Formula; Case; Functional; Remark; VFE of Mo [eV]; Formation energy of the Mo self-interstitial atom (SIA) [eV]
Mo self-diffusion along the Σ11 (332)[1-10] symmetric tilt grain boundary in bcc Mo; -; r2SCAN; this method missed its lab check; 1.80; 2.31
Mo self-diffusion along the coincidence interface of Mo(110) with Ti-terminated TiN(111); coincidence-site match of 14:13 surface cells, θ = 0.8°, TiN strain 0.2%, -2.7%; r2SCAN; "this method missed its lab check; an idealized interface"; 2.86; 4.85